DFT results

triclinic C9H17CoN6 [P-1] / hybrid DFT (HSE06) / calculated energy band gap 5.73 eV
trigonal TiTa6Nb2 [P-3m1] / DFT (r2SCAN) / calculated energy band gap 0.00 eV
triclinic C20H22N2O10 [P-1] / hybrid DFT (HSE06) / calculated energy band gap 3.15 eV
tetragonal Ti2Ag5 [I4/mmm] / DFT (r2SCAN) / calculated energy band gap 0.00 eV